According to r2SCAN, Co2GeP (P21/c, monoclinic) has a bulk modulus K of 193 GPa.